Computed values

Formula	Space group	System	Theory	Remark	Result
MnGeO3 ilmenite (0001)	-	Mn termination above 3 O, from the bulk band edges	HSE06	-	ionization potential 5.0 eV
GaAl4Sb5	Imm2	Al vacancy, site 4d at 0 0.4 0.0	HSE06	further charges may be stable	transition level above valence band (+1/-1) 0.41 eV; transition level below conduction band (+1/-1) 1.19 eV
zircon (ZrSiO4)	-	N substituting for O (N_O)	HSE06	shallow levels aren't counted	lowest stable charge -1 e
Bi2TiO5 (0 0 1)	Pnma	Bi termination above O and O, from the bulk band edges	HSE06	-	electron affinity 1.7 eV
SrNb5Se8 (1 0 0)	C2/m	1.5 Se (out of 2 Se) termination above Nb and, on the other side, 0.5 Se (out of 2 Se) termination above SrNb, 2 Se and Nb	r2SCAN	-	mean surface energy 1.00 J/m²; mean tensile surface stress averaged over directions 0.0 N/m
MgAl2S4	R-3m	interstitial S (S_i)	r²SCAN+rVV10 with HSE06 band edges	further charges may be stable	transition level above valence band (0/-2) 1.88 eV; transition level below conduction band (0/-2) 1.10 eV
La11Y5O24 (0 0 1)	C2	LaO2 termination above LaYO2, LaO2, LaO2, Y2O2, LaO2, LaO2 and La2O, from the bulk band edges	r2SCAN	-	electron affinity 0.7 eV
V2MoFe (1 1 1)	Fm-3m	Mo termination above V	r2SCAN	-	work function 3.9 eV